Computed values

RPBE predicts that a lone aluminum adatom at an A step on Al(111) whose edge has magnesium in every second site (remark: the same calculation in r2SCAN+rVV10 missed its lab check on metal adatoms; the adatom is metastable, as it's lower once it enters or rearranges the surface; the added element's arrangement is assumed) has an adsorption energy at the step's foot, from the free atom (negative if bound) of -3.002 eV.
r²SCAN+rVV10 gives one Mg adatom at the A step of Ni(111), the step with a square microfacet (remark: this method missed its lab check on metal adatoms) an adsorption energy at the step's foot, from the free atom (negative if bound) of -3.067 eV.
RPBE gives a single Cu adatom at a close-packed step of Pt(100) (remark: the same calculation in r2SCAN+rVV10 missed its lab check on metal adatoms) an adsorption energy at the step's foot, from the free atom (negative if bound) of -3.319 eV.
DFT (PBEsol) predicts that one Co adatom at the A step of Ag(111), the step with a square microfacet (remark: the same calculation in r2SCAN+rVV10 missed its lab check on metal adatoms) has an adsorption energy at the step's foot, from the free atom (negative if bound) of -3.552 eV.